Simulation summary

Ti2InO (P63/mmc) by SG4 → lowest optical phonon at the zone centre (negative if imaginary) 64.67 cm⁻¹
Ga1 Nb1 (No. 63), biaxially strained by -1.5% in the (010) plane by HSEsol → theoretical band gap 0.00 eV
LHO (No. 12) by DFT (PBEsol) (remark: without LO-TO splitting) → highest zone-center phonon frequency 789 cm-1; vs measured: La2Hf2O7 (pyrochlore, Fd-3m): highest zone-centre phonon = 755 cm⁻¹ (powder, highest Raman-active mode, F2g, Raman spectroscopy)
Ca1 Cd2 Cs2 Se4 (No. 12) by BEEF-vdW → volume 34.2 Å³/atom
Rh2Cd3AuZn6 (I4mm) by HSE06 hybrid DFT → volume 16.2 Å³/atom
Be2 Hg4 Se5 Te1 (No. 156) by r2SCAN meta-GGA → formation energy -0.30 eV/atom
FeNi4 (Immm) by r2SCAN+SOC → density of states within about 0.2 eV of the Fermi level 0.946 states/eV per atom, largest spin moment on one atom 3.008 μB, largest orbital moment on one atom, in size 0.053 μB
Cu7 Si1 (No. 225), uniaxial strain ∥ [110]: -0.5% by PET-OMAD-S (machine-learned potential) → energy relative to the unstrained cell 0.127 meV/atom, uniaxial stress, positive in tension -0.708 GPa